First-principles data

AlH(CH3)2 adsorbed on Al/Ni-terminated NiAl(110) precovered with 1.2 iPr-dad per nm², 1.64 nm² cell, iPr-dad: 1,4-diisopropyl-1,4-diazabutadiene by rev-vdW-DF2 (remark: this method missed its lab check on clean surfaces; the clean surface's cell may differ in width) => ΔΔE_ads vs. clean surface (positive = weaker binding) -0.05 eV
O-deficient orthorhombic Pca2_1 ZrO$_{2}$ with uncompensated vacancies on 3.12% of the O sites, film normal (111), +2% biaxial strain, Zr$_{32}$O$_{62}$ supercell, collective polarization reversal through Pbcm (No. 57), oxygen crossing the cation planes by LDA (remark: not checked against measurements) => switching barrier E$_{b}$ 136.6 meV per formula unit, energy of the polarization-reversed state with respect to the starting state, for a fixed dopant arrangement 4.9 meV per formula unit, half the switched polarization along c 67.3 μC/cm2